First-principles data

We ran DFT-r2SCAN on V2CrFe (Fm-3m, #225) and found that its total magnetic moment per atom is 0.14 μB per atom.
We ran DFT-r2SCAN on zirconium nitride (P63/mmc, #194) and found that its total magnetic moment per atom is 0.00 μB per atom.
When Hf2SnO6 (P42/mnm, #136) is calculated with DFT-r2SCAN, the total magnetic moment per atom is 0.00 μB per atom.
When HfWC2 (P63/mmc, #194) is calculated with DFT-r2SCAN, the total magnetic moment per atom is 0.00 μB per atom.
When BiGaGe7O18 (P-421m, #113) is calculated with DFT-r2SCAN, the total magnetic moment per atom is 0.00 μB per atom.
We ran DFT-PBEsol on Sc2Ti13Re4Os2B18 (Cmmm, #65) and found that its total magnetic moment per atom is 0.00 μB per atom.
When Mn4Co5Al (P4/mmm, #123) is calculated with DFT-r2SCAN, the total magnetic moment per atom is 0.00 μB per atom.
When PtSn3O8 (P2/m, #10) is calculated with DFT-r2SCAN, the total magnetic moment per atom is 0.00 μB per atom.